DFT results

CsAgB2F8 [R-3, No. 148] was studied in DFT (r2SCAN), where its 2p-projected electron count per F site in the occupied bands equals 5.6 and its DOS-weighted average of E − E_VBM over occupied F 2p states equals -4.38 eV.
TaNb3Zn8 [P3m1] was studied in DFT (r2SCAN), where its reflectivity at 450 nm equals 48 %, its reflectivity at 550 nm equals 52 %, its reflectivity at 633 nm equals 58 % and its reflectivity at 650 nm equals 60 %.
Zn3Au9Ca2 [C222, No. 21] was studied in DFT (r2SCAN), where its volume per atom equals 18.6 Å³ per atom.
CdBaP [C2/m, No. 12] was studied in r2SCAN+rVV10, where its DOS effective mass md* of the conduction band equals 0.45 m_0, its conduction band effective density of states Nc at 300 K equals 7.5e+18 cm⁻³, its energy of the next conduction band above the lowest one equals 0.94 eV, its mh equals 1.5 m_0, its density of states effective mass of holes equals 2.3 m_0 and its NV (300 K) equals 8.8e+19 cm⁻³.